Compound, System, Functional, Remark, Result
Ti vacancy in a stack of amorphous HfO2 and amorphous SiO2 between TiN(001) electrodes with 1.7 more O per nm², "4.2 Å inside the electrode from interface 1 (with the amorphous HfO2), at a site bonded to 6 N, 8.6×10¹³ per cm²", LAK, one site in one model; not checked against measurements, formation energy at the electrode's Fermi level (against hcp Ti) 2.31 eV
Nb_Hf substitutional defect in the TiN(001)/m-HfO2(010)/TiN(001) heterostructure with 7.5 O/nm² in excess, "3.0 Å off the electrode's outermost plane at interface 1, site: 7 O, 9.4×10¹³ per cm²", DFT-PBEsol, one site in one model; not checked against measurements, formation energy at the electrode's Fermi level (against bcc Nb and hcp Hf) 1.98 eV
Si replacing Hf in the TaC(001)/m-HfO2(001)/TaC(001) MIM stack, "3.2 Å from the electrode's outer plane at interface 1, in the monoclinic HfO2, at a site bonded to 1 C + 5 O, 7.5×10¹³ per cm²", hybrid DFT (HSE06), one site in one model; the defect moves or rebonds away from this site; includes another atom's leaving its site; includes a wider rearrangement of the stack; a hybrid's energy for a metal is a doubtful reference; not checked against measurements, formation energy at the electrode's Fermi level (against Si and hcp Hf) 2.21 eV
interstitial H in a stack of amorphous HfO2 between Ru(0001) electrodes, "4.2 Å from the electrode's outer plane at interface 1, in the amorphous HfO2, 10.5×10¹³ per cm²", LAK, one site in one model; only one void was searched; not checked against measurements, formation energy at the electrode's Fermi level (against H2 molecules) -0.02 eV
O vacancy in an m-HfO2(010) stack contacted on both sides by Mo(110) electrodes, "4-fold Hf-coordinated site in m-HfO2, 9.1 Å from the electrode's outermost plane at interface 2, 9.4×10¹³ cm⁻²", LAK, one site in one model; not checked against measurements, formation energy at the electrode's Fermi level (against O2 molecules) 6.69 eV; scavenging energy to move this site's O into the electrode (negative if favourable) (between the electrode's inner atoms) 6.08 eV; energy to move this site's O to the nearer interface (negative if favourable) 1.76 eV
Ru vacancy in a stack of amorphous Al2O3 between Ru(0001) electrodes, "at a depth of 4.2 Å into the electrode from interface 1, bonded to 12 Ru, 10.5×10¹³ cm⁻²", DFT (r2SCAN), one site in one model; not checked against measurements, formation energy at the electrode's Fermi level (against hcp Ru) 2.74 eV
interstitial O in a stack of amorphous Al2O3 between TiN(001) electrodes with 5.2 more O per nm², "3.6 Å from the electrode's outer plane at interface 1, in the amorphous Al2O3, 8.6×10¹³ per cm²", LAK, one site in one model; includes another atom's leaving its site; includes a wider rearrangement of the stack; only one void was searched; not checked against measurements, formation energy at the electrode's Fermi level (against O2 molecules) -2.30 eV